DFT results

At the r2SCAN level, the (021) surface of La₄Mn₃AlSi₄B₁₂ in C222 shows an E_surf of 1.34 J/m^2. According to r2SCAN, Ba3InN3 in P4/nmm has a highest magnetic moment on any atom of 0.22 Bohr magnetons, a net magnetization of 0.00 T, a magnitude of the spin polarization at the Fermi level of 0.00 % and an energy change from FM to the most stable non-FM ordering of -22.7 meV per magnetic atom.